Calculated properties

At the HSE06 on r2SCAN geometries level, an O atom (bonded to 1 In and 2 Ga; 3.23 Å from the defect) at an O vacancy holding two H (charge +2; as one H on metal and a hydroxyl; the missing O was bonded to 2 Ga and 1 Zn; nearest metals Ga at 1.7 Å, Zn at 1.9 Å, Ga at 2.5 Å, Ga at 3.1 Å and In at 3.5 Å) in amorphous phase of In-Ga-Zn-O with 1:3:2 cation stoichiometry (remark: such values missed their lab check; a learned potential made the glass) shows a quadrupole coupling C_Q of ¹⁷O of 4.81 MHz.
According to ωB97M-V/SMD//B3LYP-D4 with no outer waters, the aqueous half-reaction [WO3(OH)]⁻ + 2 H2O + H⁺ + e⁻ ⇌ [WO(OH)4(H2O)]⁻ (remark: this method missed its lab check; the method's mean absolute error on like measurements is 0.49 V) has a standard reduction potential vs SHE of -0.64 V.